First-principles data

Compound & Symmetry & Theory & B$_{0}$ [GPa] \\
\hline
Ga1 Ni1 Zn1 & Pmmm, no. 47 & PBEsol & 119 \\
Rh1 Ru1 Zn1 Zr1 & Pmmm, no. 47 & PBEsol & 198 \\
Ru1 V1 W4 & P4/mmm, no. 123 & PBEsol & 296 \\
Al2PBi & I-42d & PBEsol & 62 \\
Bi2 Ni1 Pt1 & P$\bar{3}$m1, no. 164 & PBEsol & 113 \\
Ca5 Sr1 Te6 & C2/m, no. 12 & MACE-MPA-0 (machine-learned potential) & 34 \\
Ru1 Ta1 V3 W1 & Imm2, no. 44 & PBEsol & 246 \\
Ge1 N4 Sc2 Zn1 & Pm, no. 6 & PET-MAD-S 1.6 (machine-learned potential) & 139 \\